Calculated properties

Fe4Co3 (space group I4/mmm), (100)-oriented surface, 7.0 Å slab
functional: r²SCAN
vacuum work function: 3.87 eV

LaMn2SiN (space group Cmcm), (100) surface, 7.6 Å film
functional: r²SCAN
remark: not the ground state; doubtful
vacuum work function: 3.56 eV

ZrNbGa (space group I4/mmm), (100) surface, 5.7 Å film
functional: HSE06
vacuum work function: 3.59 eV

Y3ScAg2 (space group P4/mmm), (110)-oriented surface, 5.0 Å slab
functional: HSE03
vacuum work function: 3.00 eV

SrLaPt2As2 (space group P-3m1), (11-20)-oriented surface, 8.6 Å slab
functional: HSE06
vacuum work function: 4.11 eV

Hf2NiGe2 (space group C2/m), (010)-oriented surface, 7.8 Å slab
functional: PBEsol
vacuum work function: 4.39 eV

HfRu2Ge (space group Fm-3m), (110)-oriented surface, 8.8 Å slab
functional: HSE12s
vacuum work function: 4.07 eV

MnRu3 (space group Pmmn), (001)-oriented surface, 9.2 Å slab
functional: PBEsol
vacuum work function: 4.76 eV

NiAl5 (space group P-3m1), (11-20)-oriented surface, 5.6 Å slab
functional: PBEsol
vacuum work function: 4.22 eV

La2YNi2B2N3 (space group I4/mmm), (100)-oriented surface, 5.5 Å slab
functional: LDA
vacuum work function: 3.08 eV

V6Ga2C, slab model of the (101) surface, thickness t ≈ 9 Å (ordered-cell indices), Ta substitution at the outermost V sites
functional: PBEsol
vacuum work function: 4.06 eV

Ta11W (space group Cmmm), (010)-oriented surface, 20.8 Å slab
functional: HISS
vacuum work function: 5.05 eV

YTi2Co2 (space group I4/mmm), (100)-oriented surface, 4.1 Å slab
functional: HISS
vacuum work function: 2.52 eV

Zr4AuGa (space group P4/mcc), (101)-oriented surface, 6.3 Å slab
functional: r²SCAN
vacuum work function: 3.64 eV

V4W3Cr (space group P4/mmm), (110)-oriented surface, 8.5 Å slab
functional: HISS
vacuum work function: 5.03 eV

NbMnAs (space group P-62m), (10-10)-oriented surface, 5.6 Å slab
functional: r²SCAN
remark: not the ground state
vacuum work function: 4.02 eV

LaRuIn (space group P-62m), (10-10)-oriented surface, 19.3 Å slab
functional: r²SCAN
vacuum work function: 2.55 eV

Nb4W3Mo4 (space group C2/m), (110)-oriented surface, 13.3 Å slab
functional: r²SCAN+SOC
vacuum work function: 4.27 eV

MnSnSe4, neutral V_Se center (next to 1 Mn and 2 Sn) in a sheet, simulation box of 36 atoms
functional: LDA
vacuum work function: 5.41 eV

ZrNbSb (space group I4/mmm), (001)-oriented surface, 22.3 Å slab
functional: mBEEF
vacuum work function: 3.51 eV

PdCu4Zn5, slab model of the (110) surface, ca. 8 Å thick, outermost zinc exchanged for aluminum
functional: r²SCAN
vacuum work function: 4.75 eV

TiRh2 (space group Cmmm), (010)-oriented surface, 11.8 Å slab
functional: rev-vdW-DF2
vacuum work function: 5.04 eV

TaW3 (space group Immm), (100) surface, 9.5 Å film
functional: r²SCAN
vacuum work function: 4.19 eV

TaNi4P2 (space group P42/mnm), (001)-oriented surface, 5.2 Å slab
functional: r²SCAN+rVV10
vacuum work function: 4.83 eV